{"compound": "rupture of the silicon–carbon bond of the low-k organosilicate model compound Si(OSiH₃)₂(OH)-CH₃ by the HF₂⁻ anion in an aqueous medium", "system": "3 further explicit waters, etchant at 1 mol/L, associative path", "method": "PBE0-D3(BJ)/SMD//B3LYP-D4", "remark": "this method missed its lab check; the change with temperature is unreliable", "log10(k_Eyring/s⁻¹) per bond at 80 °C with 1 mol/L etchant": -13.0}
{"compound": "H₃PO₄-assisted aqueous Si–N bond hydrolysis at Si(OH)₂-NH in the cyclic silicon nitride cluster model Si(OH)₂NH(SiH₂NH)₃", "system": "3 further explicit waters, etchant at 1 mol/L, associative path", "method": "ωB97M-V/C-PCM//B3LYP-D4", "remark": "this method missed its lab check; the change with temperature is unreliable; ωB97M-V's Si-N barriers are far below those from measured etch rates", "log10(k_Eyring/s⁻¹) per bond at 80 °C with 1 mol/L etchant": 1.3, "log10(k_Eyring/s⁻¹) per bond at 160 °C with 1 mol/L etchant": 1.3}
{"compound": "the aqueous oxidation of the Si-Si bond of SiH2(OH)-SiH2BH3⁻ (a cluster model of boron-doped silicon) by peracetic acid", "system": "3 further explicit waters, etchant at 1 mol/L, multistep oxidation", "method": "ωB97M-V/C-PCM//B3LYP-D4", "remark": "this method missed its lab check; the change with temperature is unreliable", "log10(k_Eyring/s⁻¹) per bond at 80 °C with 1 mol/L etchant": -3.4}
{"compound": "rupture of the Si–N linkage of SiF₃-NHSiH₃, a molecular model of silicon nitride, by HF together with acetic acid in aqueous medium", "system": "3 further explicit waters, etchant at 1 mol/L, its parts already together, associative path", "method": "PBE0-D3(BJ)/SMD//B3LYP-D4", "remark": "this method missed its lab check; the change with temperature is unreliable; ωB97M-V's Si-N barriers are far below those from measured etch rates", "common logarithm of the transition-state theory (TST) rate per bond per second with 1 molar pre-associated etchant at 80 °C": 6.2}